First-principles data

| Formula | Space group | Functional | Bulk elastic modulus [GPa] |
|---|---|---|---|
| intermetallic Sr$_{2}$RhPtAl$_{4}$ | Amm2 | r2SCAN | 62 |
| Hf2CrPt | P4/mmm | r2SCAN | 163 |
| Rb$_{2}$MoO$_{3}$(SeO$_{3}$) | Pnma | r2SCAN | 26 |
| Mg3NiO4 | Cmmm | r2SCAN+U | 178 |
| LiMgAs | F-43m | r2SCAN | 51 |
| Y$_{3}$Pt$_{2}$Si$_{3}$ (yttrium platinum silicide) | Cmcm | r2SCAN | 114 |
| SrSO$_{3}$ | P2$_{1}$/m | r2SCAN | 64 |
| intermetallic V$_{2}$Co$_{9}$Ga | P4/mmm | r2SCAN | 206 |
| intermetallic Ti$_{3}$NiBi | P2$_{1}$/m | r2SCAN | 104 |
| LaCuF$_{6}$ (lanthanum copper fluoride) | R$\bar{3}$ | r2SCAN | 22 |
| Sr$_{2}$FeCrO$_{6}$ (strontium iron chromium oxide) | P1 | r2SCAN+U | 144 |
| CuTeF$_{6}$ | P$\bar{1}$ | r2SCAN | 16 |
| Cs$_{3}$FeO$_{3}$ (cesium iron oxide) | P2$_{1}$/c | r2SCAN+U | 28 |
| V6Ge2P | P-62m | r2SCAN | 123 |
| intermetallic SrPtCu | Imma | r2SCAN | 95 |
| intermetallic SrPdZn$_{2}$ | R3m | r2SCAN | 55 |